[HSE06] interface-adjacent O vacancy for o-Hf0.5Zr0.5O2(100) on a-Al2O3, mixed Al/Hf coordination (2 Al, 1 Hf), 0.7 Å inside a-Al2O3 from interface 1 (remark: one site in one model; a lower structure may be missing; this method missed its lab check): vertical +1 → +2 transition level above the valence band maximum of orthorhombic Hf0.5Zr0.5O2 = 2.82 eV, ionic relaxation energy in charge state +2 after a vertical transition from charge state +1 = 1.59 eV, total mass-weighted displacement, +2/+1 = 3.5 amu^½ Å
[HSE06] interstitial-type O defect near the interface of an orthorhombic Hf0.5Zr0.5O2(100) layer on non-crystalline SiO2, 0.4 Å into the orthorhombic Hf0.5Zr0.5O2 from interface 1, bonded to 1 Hf + 2 O at charge +2, bonded to 1 Hf + 1 Si + 1 Zr at charge -2 (remark: one site in one model; a metastable level; the defect moves or rebonds away from this site; this method missed its lab check; includes rebonding): vertical -1 → -2 transition level above the valence band maximum of orthorhombic Hf0.5Zr0.5O2 = 3.92 eV, ionic relaxation energy in charge state -2 after a vertical transition from charge state -1 = 2.37 eV, total mass-weighted displacement, -1/-2 = 6.5 amu^½ Å